Computed values

iridium(IV) oxide (IrO2) [P42/mnm], Co diffusion via vacancies, on Ir's site, paired with a vacancy of Ir; HSE06 on r²SCAN geometries (remark: a hybrid on so coarse a k-mesh is unreliable in a metal); m_Co at the TS: 3.09 Bohr magnetons
NH2 adsorbed at Ru(0001) with 1.9 nm⁻² of pre-adsorbed Me-amd, 1.59 nm² cell, Me-amd: N,N'-dimethylacetamidinate; rev-vdW-DF2; closest N(ads)–Ru(surf) contact: 2.12 Å; d_max(N-H) within the adsorbate: 1.03 Å
initially bare Si(100), with buckled dimers (p(2×2)), after adding 8.5 F per nm², one impact of a neutral 25 eV Ar atom, incident along the normal, aimed at a point 0.1 Å from the highest Si atom, on a line that passes 0.78 Å from F 1.4 Å above the top and 0.10 Å from Si at the top, slab at 0 K, depths below the host's highest atom, negative above it; r²SCAN molecular dynamics (remark: one trajectory, not a mean); E_k(slab) after 1.2 fs: 0.00 eV; E_k(slab) after 7.1 fs: 0.00 eV; E_k(slab) after 13 fs: 0.07 eV; E_k(slab) after 20.4 fs: 3.85 eV; E_k(slab) after 30.6 fs: 14.21 eV; E_k(slab) after 52.7 fs: 15.95 eV
uncoated AlN(10-10) substrate, ordered monolayer of the carboxylic acid C5H10O2 (R-COOH → RCOO* + H*, R = butyl, H* on a surface anion); optB88-vdW on rev-vdW-DF2 geometries (remark: not checked against measurements; a small difference, which magnifies errors); ΔE per added molecule (2.59 → 3.24 molecules/nm², ΔE < 0 favorable): -5.1 eV; ΔE per added molecule (3.24 → 4.32 molecules/nm², ΔE < 0 favorable): -2.8 eV
SiH adsorbed on Si-terminated Mo3Si(110) precovered with 8.9 C per nm², 1.35 nm² cell; optB88-vdW//rev-vdW-DF2 (remark: the same calculation in rev-vdW-DF2 missed its lab check on clean surfaces; the surface itself rearranges; the layer rearranges into a higher form than its reference, and a lower one may exist; an adsorbed state may be short-lived; may include a further rebuilding of the surface); E_ads − E_ads(clean surface), positive if weaker: 0.64 eV
wurtzite Al0.67Sc0.33N(0001) capacitor with short-circuited Pt(111) electrodes, 8 cation planes thick, ordered alloy with zigzag chains of the rarer cation, fcc Pt strained to fit the film, abrupt single-domain model, with Al in place of the metal of the electrode's first plane at its top interface, polarized toward the top interface; RPBE on r²SCAN+rVV10 geometries (remark: not checked against measurements; an electrode reconstructed); out-of-plane electric field E_z inside the film (negative if antiparallel to P): -2.0 MV/cm
amorphous In-Zn mixed oxide with a molar In-to-Zn ratio of 1:2, O atom (bonded to 1 In and 3 Zn; 2.73 Å from the defect) at an O vacancy holding one H (charge -1; as H on metal; the missing O was bonded to 2 In and 2 Zn; nearest metals Zn at 1.9 Å, In at 2.1 Å, In at 2.3 Å, Zn at 2.7 Å and Zn at 3.2 Å); r2SCAN (remark: not checked against measurements; a learned potential made the glass; it may ionize in a larger cell; metals trap two of the electrons, and in HSE06 such forms are almost never as stable as charge +1; without the cell's charged background, about 0.2 eV higher per unit of positive charge; with the core hole its sign may differ); initial-state O 1s binding energy relative to the average for oxygen in the defect-free film: 0.22 eV; O 1s BE shift (initial state only, same atom, defective minus pristine): 0.26 eV
Cu-for-Al substitution at the Σ7 (321)[-111] STGB of CsCl-type RuAl, substituting on the most compressed Al site, one solute atom per 1.00 nm²; r2SCAN (remark: not checked against measurements); E_seg relative to a substitutional site in bulk RuAl (negative if bound): -0.26 eV